Calculated properties

formula & space group & case & functional & remark & result \\
\hline
CH4 (methane) & I-43m & at 0.5 GPa & r²SCAN+D3(BJ) & doubtful: two programs disagree under rVV10 & wavenumber of the lowest-lying optical phonon at the Brillouin zone centre (negative if imaginary) 217.9 cm-1 \\
Rb2YBiS4 & P2/m & at 4 GPa & r²SCAN & - & wavenumber of the lowest-lying optical phonon at the Brillouin zone centre (negative if imaginary) 58.27 cm-1 \\
In3Ga2AlN6 & Pmm2 & - & r²SCAN & - & wavenumber of the lowest-lying optical phonon at the Brillouin zone centre (negative if imaginary) 78.33 cm-1; lattice thermal conductivity at 300 K, averaged over x, y and z 63.72 W m-1 K-1; average lattice thermal conductivity of the isotopically pure crystal at 300 K 65.98 W m-1 K-1 \\
FeCo2Sb & I4/mmm & - & PBEsol & - & wavenumber of the lowest-lying optical phonon at the Brillouin zone centre (negative if imaginary) 138.3 cm-1 \\
Ta2Se & P4/nmm & - & optB88-vdW & - & wavenumber of the lowest-lying optical phonon at the Brillouin zone centre (negative if imaginary) 41.61 cm-1 \\
Hg2Zn2S3Se & R3m & - & Stillinger-Weber (force field) & - & wavenumber of the lowest-lying optical phonon at the Brillouin zone centre (negative if imaginary) 43.72 cm-1 \\
CuPbBi & F-43m & - & r²SCAN & - & wavenumber of the lowest-lying optical phonon at the Brillouin zone centre (negative if imaginary) 55.65 cm-1 \\
Sr2CdO2ClBr & I4mm & - & r²SCAN & - & wavenumber of the lowest-lying optical phonon at the Brillouin zone centre (negative if imaginary) 57.73 cm-1; average high-frequency dielectric constant 3.643; orientationally averaged refractive index in the long-wavelength limit 1.909; birefringence n∥ − n⊥ relative to the optic axis -0.005 \\
ZrIrCuZn & I-4m2 & - & HSE06 & - & wavenumber of the lowest-lying optical phonon at the Brillouin zone centre (negative if imaginary) 121.6 cm-1 \\
TiAlSe & P4/nmm & - & PBEsol & - & wavenumber of the lowest-lying optical phonon at the Brillouin zone centre (negative if imaginary) 109.4 cm-1 \\
InHCl & I4/mmm & - & r²SCAN & - & wavenumber of the lowest-lying optical phonon at the Brillouin zone centre (negative if imaginary) 26.11 cm-1; average high-frequency dielectric constant 3.658; orientationally averaged refractive index in the long-wavelength limit 1.913 \\
InScGaY2N5 & Cm & - & PET-MAD-S 1.6 (machine-learned potential) & - & wavenumber of the lowest-lying optical phonon at the Brillouin zone centre (negative if imaginary) 81.10 cm-1 \\
AuCu4 & I4/m & - & EAM (force field) & - & wavenumber of the lowest-lying optical phonon at the Brillouin zone centre (negative if imaginary) 113.1 cm-1 \\
HfZr2 & P6/mmm & -1.5% biaxial strain in the (0001) plane & AM05 & - & wavenumber of the lowest-lying optical phonon at the Brillouin zone centre (negative if imaginary) 81.96 cm-1 \\
YZrF6 & Fm-3m & +1.5% uniaxial strain along [110] & PET-OMAD-S (machine-learned potential) & - & wavenumber of the lowest-lying optical phonon at the Brillouin zone centre (negative if imaginary) 34.04 cm-1 \\
Sr2Au2PAs & P-6m2 & - & vdW-DF-C09 & - & wavenumber of the lowest-lying optical phonon at the Brillouin zone centre (negative if imaginary) 48.47 cm-1 \\